First-principles data

Ga5As4Sb [R3m, No. 160], +1.2% axial strain in the [0001] direction
functional: GFN1-xTB (tight binding)
energy relative to the unstrained cell: 1.004 meV/atom
uniaxial stress, positive in tension: 1.074 GPa

GaAl2 [P-3m1, No. 164], -1.5% axial strain in the [0001] direction
functional: PET-OMAD-S (machine-learned potential)
energy relative to the unstrained cell: 0.772 meV/atom
uniaxial stress, positive in tension: -1.028 GPa

BiSb3SeTe5 [Cm, No. 8], -1.2% biaxial strain parallel to (100)
functional: PBE+D3(BJ)
energy relative to the unstrained cell: 2.026 meV/atom
mean in-plane stress, positive in tension: -0.876 GPa

Zn2SiO4-II, biaxially strained by -3% in the (001) plane, cell otherwise fixed
functional: SevenNet-0 (machine-learned potential)
energy relative to the unstrained cell: 18.43 meV/atom
mean in-plane stress, positive in tension: -8.504 GPa

willemite-II Si3N4 [I-43d], -1.5% biaxial strain in the (111) plane
functional: MACE-MPA-0 (machine-learned potential)
energy relative to the unstrained cell: 8.564 meV/atom
mean in-plane stress, positive in tension: -9.560 GPa

GaAl3N4 [Pm, No. 6], biaxially strained by +2% in the (010) plane, cell otherwise fixed
functional: MACE-MPA-0+D3(BJ) (machine-learned potential)
energy relative to the unstrained cell: 11.12 meV/atom
mean in-plane stress, positive in tension: 8.141 GPa

HgZnSeTe [R3m, No. 160], -3% axial strain in the [0001] direction
functional: Stillinger-Weber (force field)
energy relative to the unstrained cell: 5.392 meV/atom
uniaxial stress, positive in tension: -2.000 GPa

ZnAs [Pbca, No. 61], +2.4% strain along the [010] axis, no transverse cell relaxation
functional: PET-OMat-S (machine-learned potential)
energy relative to the unstrained cell: 4.439 meV/atom
uniaxial stress, positive in tension: 2.827 GPa